First-principles data

compound & system & functional & remark & result \\
\hline
amorphous InGaO_x (In/Ga = 3/1) & In atom (bonded to 6 O; 3.55 Å from the defect) at an O vacancy (charge +2; the missing O was bonded to 1 In and 2 Ga; nearest metals Ga at 2.1 Å, In at 2.3 Å, Ga at 2.8 Å, In at 3.4 Å and Ga at 3.4 Å) & r2SCAN & such values missed their lab check, which had only other elements; a learned potential made the glass; includes a lasting rearrangement of the glass & ¹¹⁵In quadrupolar coupling constant C_Q 198 MHz; EFG tensor asymmetry 0.14 \\
amorphous InGaO_x (In/Ga = 1/1) & In atom (bonded to 5 O; 3.43 Å from the defect) at an O vacancy (charge +2; the missing O was bonded to 2 In and 1 Ga; nearest metals Ga at 2.5 Å, In at 2.5 Å, In at 2.6 Å, Ga at 2.7 Å and In at 3.4 Å) & LAK on r2SCAN geometries & such values missed their lab check, which had only other elements; a learned potential made the glass & ¹¹⁵In quadrupolar coupling constant C_Q 201 MHz \\
amorphous InGaZnO4 & In atom (bonded to 6 O; 3.61 Å from the defect) at interstitial H (charge +1; as a hydroxyl; nearest metals Ga at 2.6 Å, In at 2.6 Å, Zn at 2.6 Å, Zn at 2.9 Å and Ga at 3.2 Å) & HSE06 on r2SCAN geometries & such values missed their lab check, which had only other elements; a learned potential made the glass; includes a lasting rearrangement of the glass & ¹¹⁵In quadrupolar coupling constant C_Q -179 MHz \\
amorphous indium gallium zinc oxide with an atomic ratio of In:Ga:Zn = 3:1:1 & In atom (neighbours O at 2.13, 2.14, 2.18, 2.22 and 2.29 Å; H at 1.91 Å; nearest metal Zn at 3.09 Å; 1.91 Å from the defect) at an O vacancy holding one H (charge +1; as H on metal; the missing O was bonded to 3 In; nearest metals In at 2.0 Å, In at 2.1 Å, In at 2.2 Å, In at 3.2 Å and Ga at 3.6 Å) & HSE06 on r2SCAN geometries & such values missed their lab check, which had only other elements; a learned potential made the glass & ¹¹⁵In quadrupolar coupling constant C_Q -186 MHz; EFG tensor asymmetry 0.39 \\
amorphous indium gallium zinc oxide with an atomic ratio of In:Ga:Zn = 5:1:3 & In atom (bonded to 6 O at 2.07 to 2.31 Å), no defects, quench #3 & r2SCAN & such values missed their lab check, which had only other elements; a learned potential made the glass & ¹¹⁵In quadrupolar coupling constant C_Q 255 MHz; EFG tensor asymmetry 0.66 \\
amorphous indium gallium zinc oxide with an atomic ratio of In:Ga:Zn = 2:1:1 & In atom (bonded to 5 O; 2.98 Å from the defect) at interstitial H (charge +1; as a hydroxyl; nearest metals In at 2.6 Å, In at 2.8 Å, In at 2.8 Å, In at 3.0 Å and Ga at 3.1 Å) & r2SCAN & such values missed their lab check, which had only other elements; a learned potential made the glass & ¹¹⁵In quadrupolar coupling constant C_Q -193 MHz; EFG tensor asymmetry 0.38 \\
amorphous indium gallium zinc oxide with an atomic ratio of In:Ga:Zn = 4:1:1 & In atom (bonded to 5 O; 3.55 Å from the defect) at interstitial H (charge -1; as a hydroxyl; nearest metals Zn at 2.3 Å, In at 2.5 Å, In at 2.6 Å, In at 2.6 Å and In at 2.8 Å) & LAK on r2SCAN geometries & such values missed their lab check, which had only other elements; a learned potential made the glass; it may ionize in a larger cell; metals trap two of the electrons, and in HSE06 such forms are almost never as stable as charge +1 & ¹¹⁵In quadrupolar coupling constant C_Q -224 MHz \\
amorphous In-Ga-Zn oxide (In:Ga:Zn = 1:2:1) & In atom (with a share of the trapped electrons; neighbours O at 2.07, 2.15 and 2.27 Å; nearest metal Ga at 2.70 Å; 2.58 Å from the defect) at interstitial H (charge -1; as a hydroxyl; nearest metals In at 2.6 Å, Ga at 2.6 Å, In at 2.6 Å, Ga at 2.9 Å and Ga at 3.3 Å) & r2SCAN & such values missed their lab check, which had only other elements; a learned potential made the glass; metals trap two of the electrons, and in HSE06 such forms are almost never as stable as charge +1; includes a lasting rearrangement of the glass & ¹¹⁵In quadrupolar coupling constant C_Q -451 MHz; EFG tensor asymmetry 0.49 \\
amorphous indium gallium zinc oxide with an atomic ratio of In:Ga:Zn = 10:1:1 & In atom (bonded to 6 O at 2.13 to 2.30 Å), no defects, quench #3 & HSE06 on r2SCAN geometries & such values missed their lab check, which had only other elements; a learned potential made the glass & ¹¹⁵In quadrupolar coupling constant C_Q 172 MHz \\
amorphous In2O3 & In atom (bonded to 5 O; 3.35 Å from the defect) at an O vacancy (charge 0; the missing O was bonded to 3 In; nearest metals In at 1.7 Å, In at 2.1 Å, In at 2.3 Å, In at 3.3 Å and In at 4.0 Å) & LAK on r2SCAN geometries & such values missed their lab check, which had only other elements; a learned potential made the glass; the structure isn't a minimum in HSE06; it may ionize in a larger cell & ¹¹⁵In quadrupolar coupling constant C_Q 188 MHz \\
amorphous In-Zn oxide (In:Zn = 1:2) & In atom (bonded to 6 O at 2.11 to 2.19 Å), defect-free, quenched sample 1 & r2SCAN with semicore states & such values missed their lab check, which had only other elements; a learned potential made the glass; the sign means little, as η is near 1 & ¹¹⁵In quadrupolar coupling constant C_Q -60 MHz \\
amorphous indium gallium zinc oxide with an atomic ratio of In:Ga:Zn = 5:1:6 & In atom (bonded to 6 O; to 5 O without the defect; 2.56 Å from the defect) at interstitial H (charge -1; as a hydroxyl; nearest metals Zn at 2.4 Å, Zn at 2.5 Å, In at 2.6 Å, In at 2.6 Å and In at 3.1 Å) & HSE06 on r2SCAN geometries & such values missed their lab check, which had only other elements; a learned potential made the glass; it may ionize in a larger cell; metals trap two of the electrons, and in HSE06 such forms are almost never as stable as charge +1; includes a lasting rearrangement of the glass & ¹¹⁵In quadrupolar coupling constant C_Q 110 MHz \\
amorphous indium gallium zinc oxide with an atomic ratio of In:Ga:Zn = 4:2:3 & In atom (with a share of the trapped electrons; neighbours O at 2.06, 2.21 and 2.24 Å; nearest metal In at 2.84 Å; 4.22 Å from the defect) at interstitial H (charge -1; as a hydroxyl; nearest metals Zn at 2.4 Å, In at 2.6 Å, In at 2.6 Å, In at 3.0 Å and In at 3.0 Å) & LAK on r2SCAN geometries & such values missed their lab check, which had only other elements; a learned potential made the glass; it may ionize in a larger cell; metals trap two of the electrons, and in HSE06 such forms are almost never as stable as charge +1; includes a lasting rearrangement of the glass & ¹¹⁵In quadrupolar coupling constant C_Q -391 MHz; EFG tensor asymmetry 0.69 \\
amorphous indium gallium zinc oxide with an atomic ratio of In:Ga:Zn = 2:1:2 & In atom (bonded to 5 O at 2.07 to 2.26 Å), no defects, quench #2 & HSE06 on r2SCAN geometries & such values missed their lab check, which had only other elements; a learned potential made the glass & ¹¹⁵In quadrupolar coupling constant C_Q -237 MHz \\